Within r2SCAN, Sc2CoInC [P4/mmm] is found to have an absorptive part of the interband relative permittivity at 0.5 eV of 32, an absorptive part of the interband relative permittivity at 0.75 eV of 20, an absorptive part of the interband relative permittivity at 1 eV of 26, an absorptive part of the interband relative permittivity at 1.25 eV of 28, an absorptive part of the interband relative permittivity at 1.5 eV of 21 and an absorptive part of the interband relative permittivity at 2 eV of 17.

Hf3NiSi3 [C2/m] was studied in r2SCAN, where its absorptive part of the interband relative permittivity at 3 eV equals 15 and its absorptive part of the interband relative permittivity at 5 eV equals 11.

Within r2SCAN, Mg6PdIn5 [Cmmm] is found to have an absorptive part of the interband relative permittivity at 0.5 eV of 111, an absorptive part of the interband relative permittivity at 0.75 eV of 46, an absorptive part of the interband relative permittivity at 1 eV of 30, an absorptive part of the interband relative permittivity at 1.25 eV of 26, an absorptive part of the interband relative permittivity at 1.5 eV of 28 and an absorptive part of the interband relative permittivity at 2 eV of 22.

Within r2SCAN, Ni3Pd [I4/mmm] is found to have an absorptive part of the interband relative permittivity at 3 eV of 8.2 and an absorptive part of the interband relative permittivity at 5 eV of 5.0.

Within r2SCAN, LaAg5Al7 [Imm2] is found to have an absorptive part of the interband relative permittivity at 0.5 eV of 58, an absorptive part of the interband relative permittivity at 0.75 eV of 44, an absorptive part of the interband relative permittivity at 1 eV of 33, an absorptive part of the interband relative permittivity at 1.25 eV of 32, an absorptive part of the interband relative permittivity at 1.5 eV of 34 and an absorptive part of the interband relative permittivity at 2 eV of 31.

Ca2Ag3AuAl4 [P-4m2] was studied in r2SCAN, where its absorptive part of the interband relative permittivity at 0.5 eV equals 111, its absorptive part of the interband relative permittivity at 0.75 eV equals 49, its absorptive part of the interband relative permittivity at 1 eV equals 26, its absorptive part of the interband relative permittivity at 1.25 eV equals 19, its absorptive part of the interband relative permittivity at 1.5 eV equals 14 and its absorptive part of the interband relative permittivity at 2 eV equals 14.

Within r²SCAN+rVV10, SbS [P-3m1] is found to have an absorptive part of the interband relative permittivity at 3 eV of 23 and an absorptive part of the interband relative permittivity at 5 eV of 7.4.

PdPtAgAl [P4mm] was studied in r2SCAN, where its absorptive part of the interband relative permittivity at 3 eV equals 8.2 and its absorptive part of the interband relative permittivity at 5 eV equals 5.1.

Mg6AuSn [P4/mmm] was studied in r2SCAN, where its absorptive part of the interband relative permittivity at 3 eV equals 9.3 and its absorptive part of the interband relative permittivity at 5 eV equals 2.4.

Within r2SCAN, Mg4IrGa [I4/mcm] is found to have an absorptive part of the interband relative permittivity at 0.5 eV of 31, an absorptive part of the interband relative permittivity at 0.75 eV of 37, an absorptive part of the interband relative permittivity at 1 eV of 50, an absorptive part of the interband relative permittivity at 1.25 eV of 29, an absorptive part of the interband relative permittivity at 1.5 eV of 19 and an absorptive part of the interband relative permittivity at 2 eV of 17.

Within r2SCAN, SrIr3Al2 [P6/mmm] is found to have an absorptive part of the interband relative permittivity at 3 eV of 7.3 and an absorptive part of the interband relative permittivity at 5 eV of 4.5.

Within r2SCAN, TaNb2Mo2 [Cmcm] is found to have an absorptive part of the interband relative permittivity at 3 eV of 20 and an absorptive part of the interband relative permittivity at 5 eV of 21.